Calculated properties

Ru(CH2CHCHCH2)(CO)3 adsorbed on the Ru(0001) surface by detailed balance with unit sticking on RPBE//rev-vdW-DF2 (remark: the same calculation in rev-vdW-DF2 missed its lab check on binding energies) => log10 of the desorption rate constant in s⁻¹ (200 °C) 1.8, log10 of the desorption rate constant in s⁻¹ (300 °C) 4.9, log10 of the desorption rate constant in s⁻¹ (400 °C) 7.0
CH2CO adsorbed on the Ir(211) surface by detailed balance with unit sticking on rev-vdW-DF2 (remark: this method missed its lab check on binding energies) => log10 of the desorption rate constant in s⁻¹ (200 °C) -6.1, log10 of the desorption rate constant in s⁻¹ (300 °C) -2.1, log10 of the desorption rate constant in s⁻¹ (400 °C) 0.6
CH3Br* on Si-terminated t-MoSi2(112) by detailed balance with unit sticking on optB88-vdW//rev-vdW-DF2 (remark: the same calculation in rev-vdW-DF2 missed its lab check on binding energies) => log10 of the desorption rate constant in s⁻¹ (200 °C) 10.2, log10 of the desorption rate constant in s⁻¹ (300 °C) 10.8, log10 of the desorption rate constant in s⁻¹ (400 °C) 11.3
cyclo[C(CH2)CHCHCHCH] adsorbed on Sc/Si-terminated ScSi(010) (axes c < a < b) by detailed balance with unit sticking on RPBE//rev-vdW-DF2 (remark: the same calculation in rev-vdW-DF2 missed its lab check on binding energies) => log10 of the desorption rate constant in s⁻¹ (200 °C) -3.8, log10 of the desorption rate constant in s⁻¹ (300 °C) -0.1, log10 of the desorption rate constant in s⁻¹ (400 °C) 2.5